r2SCAN gives monoclinic NaFeCr4S8 (Cm) a largest site-resolved magnetic moment of 3.45 μ_B, a spontaneous magnetization of 0.31 T and a min(E_non-FM) − EFM of -95 meV per magnetic atom. r2SCAN+U+rVV10 gives monoclinic NiMo2O7 (C2/c) (remark: the magnetic order is undecided) a largest site-resolved magnetic moment of 1.69 μ_B, a spontaneous magnetization of 0.21 T and a min(E_non-FM) − EFM of 0.0 meV per magnetic atom. r2SCAN+U gives rhombohedral MgFeHfVO6 (R3) a largest site-resolved magnetic moment of 3.89 μ_B, a spontaneous magnetization of 0.32 T and a min(E_non-FM) − EFM of -100 meV per magnetic atom. r2SCAN gives orthorhombic Gd3Ni2Pb (Cmcm) a largest site-resolved magnetic moment of 7.32 μ_B, a spontaneous magnetization of 1.85 T, an absolute DOS spin polarization at EF of 56 % and a min(E_non-FM) − EFM of 13 meV per magnetic atom. r2SCAN+U predicts that MgW2O6 (C2/c) has a largest site-resolved magnetic moment of 0.51 μ_B, a spontaneous magnetization of 0.24 T and a min(E_non-FM) − EFM of 3 meV per magnetic atom. PBEsol predicts that hexagonal Hf4Mo3Mn5 (P-6m2) (remark: the magnetic order is undecided) has a largest site-resolved magnetic moment of 0.77 μ_B, a spontaneous magnetization of 0.00 T and an absolute DOS spin polarization at EF of 0.00 %. r2SCAN+U predicts that orthorhombic Ba2BiCoO5 (Ima2) has a largest site-resolved magnetic moment of 2.72 μ_B, a spontaneous magnetization of 0.00 T and a min(E_non-FM) − EFM of -6 meV per magnetic atom. r2SCAN gives orthorhombic Ba2Fe3O7 (Cmc21) a largest site-resolved magnetic moment of 3.48 μ_B, a spontaneous magnetization of 0.00 T and a min(E_non-FM) − EFM of -455 meV per magnetic atom. r2SCAN+rVV10 gives tetragonal AlWO5 (P4/nmm) (remark: the magnetic order is undecided) a largest site-resolved magnetic moment of 0.22 μ_B, a spontaneous magnetization of 0.13 T, an absolute DOS spin polarization at EF of 99 % and a min(E_non-FM) − EFM of 2 meV per magnetic atom. r2SCAN+rVV10 gives Mg3VN2Se2 (P21/c) (remark: the magnetic order is undecided) a largest site-resolved magnetic moment of 1.25 μ_B, a spontaneous magnetization of 0.09 T, an absolute DOS spin polarization at EF of 94 % and a min(E_non-FM) − EFM of 0.0 meV per magnetic atom. r2SCAN+U predicts that orthorhombic V2O3 (Pbca) has a largest site-resolved magnetic moment of 1.56 μ_B, a spontaneous magnetization of 0.00 T and a min(E_non-FM) − EFM of -10 meV per magnetic atom. In the lab, V2O3 (phase not stated) shows an ordered moment of 1.2 μB (for V, antiferromagnetic insulating phase). r2SCAN gives hexagonal ZnCr2TiN2 (P63/mmc) a largest site-resolved magnetic moment of 2.24 μ_B, a spontaneous magnetization of 0.00 T, an absolute DOS spin polarization at EF of 0.00 % and a min(E_non-FM) − EFM of -43 meV per magnetic atom. r2SCAN predicts that orthorhombic Mn2RhPd2 (Cmmm) (remark: the magnetic order is undecided) has a largest site-resolved magnetic moment of 3.93 μ_B, a spontaneous magnetization of 0.71 T, an absolute DOS spin polarization at EF of 10 % and a min(E_non-FM) − EFM of -187 meV per magnetic atom. r2SCAN gives tetragonal TaFe2Rh (P4/nmm) a largest site-resolved magnetic moment of 3.14 μ_B, a spontaneous magnetization of 1.09 T, an absolute DOS spin polarization at EF of 8 % and a min(E_non-FM) − EFM of 31 meV per magnetic atom. r2SCAN gives Fe6SiAs2 (P-62m) a largest site-resolved magnetic moment of 2.81 μ_B, a spontaneous magnetization of 1.44 T, an absolute DOS spin polarization at EF of 39 % and a min(E_non-FM) − EFM of 4 meV per magnetic atom. r2SCAN predicts that monoclinic Ba5Zr2P3 (Pc) (remark: the magnetic order is undecided) has a largest site-resolved magnetic moment of 0.08 μ_B, a spontaneous magnetization of 0.03 T and an absolute DOS spin polarization at EF of 11 %. r2SCAN gives trigonal FeCuC (P3m1) (remark: the magnetic order is undecided) a largest site-resolved magnetic moment of 2.85 μ_B, a spontaneous magnetization of 0.97 T, an absolute DOS spin polarization at EF of 50 % and a min(E_non-FM) − EFM of 0.0 meV per magnetic atom. r2SCAN+rVV10 predicts that monoclinic AuRuF7 (C2/c) has a largest site-resolved magnetic moment of 1.52 μ_B, a spontaneous magnetization of 0.00 T and a min(E_non-FM) − EFM of -15 meV per magnetic atom. r2SCAN+rVV10 predicts that trigonal Al3CO2 (P3) (remark: the magnetic order is undecided) has a largest site-resolved magnetic moment of 0.05 μ_B and an absolute DOS spin polarization at EF of 26 %. r2SCAN+rVV10 predicts that hexagonal CuMnOSe (P63mc) has a largest site-resolved magnetic moment of 3.83 μ_B, a spontaneous magnetization of 0.00 T, an absolute DOS spin polarization at EF of 0.00 % and a min(E_non-FM) − EFM of -48 meV per magnetic atom. r2SCAN gives tetragonal La5Fe2Ga (I4/mcm) a largest site-resolved magnetic moment of 2.53 μ_B, a spontaneous magnetization of 0.00 T, an absolute DOS spin polarization at EF of 0.00 % and a min(E_non-FM) − EFM of -81 meV per magnetic atom. r2SCAN+U gives Ca4TiO5 (R-3m) a largest site-resolved magnetic moment of 1.29 μ_B, a spontaneous magnetization of 0.00 T and a min(E_non-FM) − EFM of -103 meV per magnetic atom. r2SCAN gives GaMo3N5 (P31m) (remark: the magnetic order is undecided) a largest site-resolved magnetic moment of 0.18 μ_B, a spontaneous magnetization of 0.01 T, an absolute DOS spin polarization at EF of 37 % and a min(E_non-FM) − EFM of -4 meV per magnetic atom. r2SCAN+U predicts that PdTiO2 (P-3m1) (remark: the magnetic order is undecided) has a largest site-resolved magnetic moment of 0.50 μ_B, a spontaneous magnetization of 0.10 T, an absolute DOS spin polarization at EF of 80 % and a min(E_non-FM) − EFM of 0.0 meV per magnetic atom. r2SCAN+U+rVV10 gives monoclinic NiCoSnO5 (Cc) a largest site-resolved magnetic moment of 1.60 μ_B, a spontaneous magnetization of 0.42 T and a min(E_non-FM) − EFM of 9 meV per magnetic atom. r2SCAN gives triclinic PdRuMoO6 (P1) (remark: the magnetic order is undecided) a largest site-resolved magnetic moment of 1.09 μ_B, a spontaneous magnetization of 0.06 T and an absolute DOS spin polarization at EF of 19 %. r2SCAN+U gives triclinic GaTi3O6 (P1) a largest site-resolved magnetic moment of 0.65 μ_B, a spontaneous magnetization of 0.00 T and a min(E_non-FM) − EFM of -3 meV per magnetic atom. r2SCAN+rVV10 predicts that monoclinic Cr2Mo2Te5 (C2/m) (remark: the magnetic order is undecided) has a largest site-resolved magnetic moment of 3.72 μ_B, a spontaneous magnetization of 0.00 T, an absolute DOS spin polarization at EF of 0.00 % and a min(E_non-FM) − EFM of -24 meV per magnetic atom. r2SCAN predicts that CsMnTe2 (I-4m2) has a largest site-resolved magnetic moment of 4.18 μ_B, a spontaneous magnetization of 0.31 T, an absolute DOS spin polarization at EF of 100 % and a min(E_non-FM) − EFM of 26 meV per magnetic atom. r2SCAN+U gives trigonal MnAlZr2O5N (P31m) (remark: the magnetic order is undecided) a largest site-resolved magnetic moment of 3.95 μ_B, a spontaneous magnetization of 0.00 T and a min(E_non-FM) − EFM of -100 meV per magnetic atom. r2SCAN gives orthorhombic Y2ZnRuO6 (Pmmm) a largest site-resolved magnetic moment of 0.57 μ_B, a spontaneous magnetization of 0.00 T and a min(E_non-FM) − EFM of -62 meV per magnetic atom. r2SCAN predicts that tetragonal Fe14CoGaGe4 (I-4) has a largest site-resolved magnetic moment of 2.79 μ_B, a spontaneous magnetization of 1.78 T, an absolute DOS spin polarization at EF of 50 % and a min(E_non-FM) − EFM of 43 meV per magnetic atom.